DFT results

Within PBEsol, Ga$_{3}$AlSe$_{6}$ (#1) (in the AlGa$_{3}$S$_{6}$ lattice) (remark: without LO-TO splitting) is found to have a highest zone-center phonon of 421 cm⁻¹.
Within v2-sregTM, Pb2FeWO6 (Fm-3m) (on the lattice of Ba2FeWO6) is found to have a magnetic moment of 0.40 μB per atom.